- tetragonal HfTiCu (110) (P4/nmm), d_slab = 8.6 Å: LDA (remark: doubtful: it includes the strain energy of another functional's geometry) surface energy per unit area 2.39 J/m^2
- Ag3Al (R-3m), (11-20) surface, 4.3 Å film: EAM (force field) surface energy per unit area 1.14 J/m^2
- orthorhombic ordered LaHf₀.₅Zr₀.₅Pt (001) (Ibam), d_slab = 4.7 Å: r2SCAN+SOC (remark: doubtful: it includes the strain energy of another functional's geometry) surface energy per unit area 1.20 J/m^2
- rhombohedral V₄Mo (0001) (R3̄m), d_slab = 17.4 Å: HSE06 (remark: doubtful: it includes the strain energy of another functional's geometry) surface energy per unit area 3.23 J/m^2
- rhombohedral Sc₄Ir₃ (0001) (R3̄m), d_slab = 21.9 Å: r2SCAN+SOC surface energy per unit area 1.15 J/m^2
- tetragonal GdScSi (100) (I4/mmm), d_slab = 8.3 Å: r2SCAN (remark: doubtful: it includes the strain energy of another functional's geometry) surface energy per unit area 1.32 J/m^2
- BaIr4Si4 (I4/m), (001) surface, 6.1 Å film: SevenNet-l3i5 (machine-learned potential) surface energy per unit area 1.27 J/m^2
- LaCu2 (I41/amd), (100) surface, 11.9 Å film: r2SCAN surface energy per unit area 1.14 J/m^2
- trigonal CaBi₂O₆ (112̄0) (P3̄1m), d_slab = 8.3 Å: r2SCAN surface energy per unit area 1.15 J/m^2
- Rh4InSn6 (I-42m), (001) surface, 9.7 Å film: vdW-DF2 (remark: doubtful: it includes the strain energy of another functional's geometry) surface energy per unit area 0.48 J/m^2
- La3Ni2Ge2 (Immm), (010) surface, 8.6 Å film: HSE06 (remark: doubtful: it includes the strain energy of another functional's geometry) surface energy per unit area 1.09 J/m^2
- Zr2Nb2C3 (C2/m), (001) surface, 16.0 Å film: PBEsol surface energy per unit area 2.47 J/m^2